{"compound": "Fe5Co6Al", "space_group": "Immm, no. 71", "method": "r2SCAN", "calculated band-gap energy [eV]": 0.00}
{"compound": "Ti2Si2O7", "space_group": "C2/m", "method": "r2SCAN", "calculated band-gap energy [eV]": 1.04}
{"compound": "PF5", "space_group": "P63/mmc, no. 194", "method": "rev-vdW-DF2", "calculated band-gap energy [eV]": 7.19}
{"compound": "WSi2O6", "space_group": "C2/c, no. 15", "method": "r2SCAN+U", "calculated band-gap energy [eV]": 1.92}